Simulation summary

r²SCAN predicts that In1 Pd1 (space group Cmcm, #63) has a colour CIELAB (L*) of 81, a colour CIELAB (a*) of 10, a colour CIELAB (b*) of 14 and a colour CIELAB (C*) of 17.

r²SCAN+rVV10 predicts that H4 I3 In1 N1 (space group Pmm2, #25) has a colour CIELAB (L*) of 41, a colour CIELAB (a*) of -1, a colour CIELAB (b*) of -9 and a colour CIELAB (C*) of 9.